DFT results

At the DD-PBE0 on HSE06 geometries level, Be on Al's site next to Sc on Al's site in wurtzite AlN (P63mc) (charge 0, spin 1/2, about C1 symmetry, nucleus: N with 4 Al at 1.89 to 1.90 Å, 2.88 Å from the atom with the most spin) shows a ¹⁴N Fermi contact hyperfine constant of 3.73 MHz, a ¹⁴N dipolar HFCC A_dip (A∥ = A_iso + 2A_dip) of 2.54 MHz, a ¹⁴N nuclear quadrupole coupling constant of 0.20 MHz and a spin-up minus spin-down electron count in the atom's Voronoi cell of 0.044 electrons.

According to DD-r²SCAN, a P_Si-Ge_Si pair in β-silicon nitride (P6_3/m) (μ_tot(q = 0) = 1 μB, μ_tot(q = -1) = 0 μB, q = -1 in a metastable atomic configuration) (remark: one charge is never the lowest (negative U); such barriers missed their lab check, and real ones can be far lower) has a classical barrier for electron capture at charge state 0 (configuration-coordinate diagram) of 0.12 eV, an E_b (Marcus), electron capture, q = 0 of 0.02 eV and an activation barrier for capture of a hole at charge -1, Marcus model of 1.90 eV.

At the r²SCAN+rVV10 level, OH/α-cristobalite SiO2(101) with 4.9 OCH3 nm⁻² (coverage 0.61 per nm², reacted: OH2 (with H from the surface, unbound)) (remark: not checked against measurements; other products may be lower) shows a reaction energy for chemisorption from the gas, with reaction at the surface (negative = exothermic) of -1.37 eV.

According to harmonic transition-state theory on RPBE//rev-vdW-DF2, the reaction Ir(EtCp)(CO)2* → Ir(CO)2* + (EtCp)* on Ir(111) precovered with 5.6 CO per nm² (slab cell with a surface area of 1.61 nm²) (remark: any barrier to entering the layer is left out; may be too fast, as any rise to the separated fragments isn't counted) has a decadic logarithm of the reactive sticking coefficient at 300 °C in the absence of blocking by the layer of -14.8.

At the r²SCAN+rVV10 level, the reaction Hf* + 4 F* + 2 PEt3(g) → Hf vacancy + HfF4(PEt3)2(g) at a top Hf atom (originally bonded to 6 F; already out on the surface, 6.3 Å from its lattice site) on fluorinated m-HfO2(-111) with 18.3 F/nm² (rebuilt surface structure, A_cell = 1.31 nm²) (remark: not checked against measurements; the surface has many rebuilt forms, and lower ones may exist; the surface is metastable, as it has a lower form) shows an energy change of the overall reaction per etched atom of 0.63 eV.

At the HSE06 ΔSCF on r²SCAN+rVV10 geometries level, a Br atom (in Br5Ta; bonded to Ta; accepting 2 H bonds from O; one of 5 alike) of reacted TaBr5 (turned into Br5HOTa (with OH from the slab, with no bond to the surface)) on hydroxylated α-Al2O3(0001) termination with 15.3 μ-OH/nm² (adsorbate coverage of 0.73 per nm²) (remark: not checked against measurements; other products may be lower) shows a Br 3d5/2 binding energy shift with respect to the mean Br bonded to Ta in the free TaBr5 molecule (5 atoms) of -2.93 eV.

According to HSE06 on r²SCAN geometries, a knocked-on antimony atom in Sb2Te3 (antimony telluride) (tetradymite structure, primary knock-on atom coordinated by 6 Te, 140-atom simulation cell at 0 K with the r2SCAN+rVV10 lattice, Miller-Bravais recoil direction [-0.38 -0.62 1 0.15], 31° from the nearest bond direction, straight-line path passing 1.5 Å from the Te atom 2.6 Å ahead, single 7.57 eV recoil event) (remark: not checked against measurements) has a trajectory maximum of E_pot − E_pot(perfect crystal) of 5.25 eV.

At the r2SCAN level, an O atom (bonded to 1 In, 1 Ga and 1 Zn; 3.24 Å from the defect) at an O vacancy with one H 3.2 Å away (charge -1; as H on metal; the missing O was bonded to 2 In, 1 Ga and 1 Zn; the metals nearest to the vacant site are Ga at 1.5 Å, In at 1.9 Å, In at 2.1 Å, Ga at 3.7 Å and In at 3.8 Å) in amorphous multicomponent oxide with In, Ga and Zn cations in a mole ratio of 4:1:1 (remark: such values missed their lab check; a learned potential made the glass; it may ionize in a larger cell; metals trap two of the electrons, and in HSE06 such forms are almost never as stable as charge +1; includes a lasting rearrangement of the glass) shows a ¹⁷O quadrupole coupling C_Q (eQV_zz/h) of 5.57 MHz and an electric field gradient asymmetry parameter of 0.23.

According to ωB97X-D3(BJ), the gas-phase protolysis Ti(CH3)(NH2)Cp2 + NH3 → Ti(NH2)2Cp2 + CH4 has an entropy of activation at 298 K with respect to the free reactants (singlet channel, 1 bar standard state) of -146.7 J/(mol K) and a ZPVE term in the enthalpy barrier for the singlet channel with respect to infinitely separated reactants of -2.9 kJ mol⁻¹.

According to HISS, H-decorated O vacancy near the interface of amorphous ZrO2 on amorphous Al2O3 (0.1 Å from interface 1 on the amorphous Al2O3 side) (remark: one site in one model; shallow levels aren't counted; the passivant doesn't stay bonded at the defect; the defect moves or rebonds away from this site; includes a wider rearrangement of the stack) has an equilibrium trap charge state with E_F at E_v of a-ZrO2 of 3 e and a q at E_F = E_CBM of amorphous ZrO2 of -1 e.

According to HSE06 on r²SCAN geometries, an O atom (bonded to 2 In and 2 Ga; 3.88 Å from the defect) at an O vacancy with one H 2.5 Å away (charge -1; as H on metal; the missing O was bonded to 2 In, 1 Ga and 1 Zn; the metals nearest to the vacant site are In at 1.8 Å, In at 1.9 Å, Ga at 2.3 Å, Zn at 2.5 Å and Zn at 3.7 Å) in amorphous multicomponent oxide with In, Ga and Zn cations in a mole ratio of 1:3:2 (remark: such values missed their lab check; a learned potential made the glass; metals trap two of the electrons, and in HSE06 such forms are almost never as stable as charge +1; the sign means little, as η is near 1) has a ¹⁷O quadrupole coupling C_Q (eQV_zz/h) of -2.06 MHz.

At the r2SCAN level, an O atom (bonded to 2 Ga and 1 Zn; 2.62 Å from the defect) at interstitial H (charge -1; as a hydroxyl; nearest metals Ga at 2.6 Å, Ga at 2.6 Å, Ga at 2.8 Å, Ga at 3.4 Å and Zn at 3.4 Å) in amorphous In-Ga-Zn oxide (In:Ga:Zn = 2:3:1) (remark: not checked against measurements; a learned potential made the glass; it may ionize in a larger cell; metals trap two of the electrons, and in HSE06 such forms are almost never as stable as charge +1; without the cell's charged background, about 0.2 eV higher per unit of positive charge; with the core hole its sign may differ) shows an O 1s binding energy shift in the initial-state approximation, relative to the O mean in the pristine film of -0.09 eV and an initial-state chemical shift of the O 1s XPS binding energy from the same atom's defect-free value of -0.28 eV.